DFT results

Na5Cl3I2 (C2/m, #12), -0.5% biaxial strain in the (001) plane by PET-OMAD-S (machine-learned potential) => E_strain 0.183 meV/atom, mean biaxial stress (tension positive) -0.217 GPa
Rb2PbO2 (P2_12_12_1, #19) by DFT-PBEsol => formation enthalpy -1.24 eV per atom